Simulation summary

* orthorhombic Na1 O8 Ta3 (No. 72), O vacancy defect, on the crystallographic 16k site with (x, y, z) = (0.19, 0.36, 0.3): r2SCAN with HSE06 band edges (remark: further charges may be stable) number of unpaired spins in charge state +2 0.00, number of unpaired spins in charge state +1 1
* orthorhombic calcium pyroantimonate (No. 74), Si replacing Sb, crystallographic site 4d, (x, y, z) = (0.25, 0.25, 0.75): r2SCAN with HSE06 band edges (remark: further charges may be stable) number of unpaired spins in charge state 0 1, number of unpaired spins in charge state -1 0.00
* stannite CuZn₂GaSe₄ (No. 121), Se vacancy defect: r2SCAN with HSE06 band edges number of unpaired spins in charge state +2 0.00, number of unpaired spins in charge state 0 0.00, number of unpaired spins in charge state -1 1, number of unpaired spins in charge state -2 0.00
* barytocalcite barium calcium carbonate, K replacing Ba: r2SCAN with HSE06 band edges (remark: further charges may be stable) number of unpaired spins in charge state 0 1, number of unpaired spins in charge state -1 0.00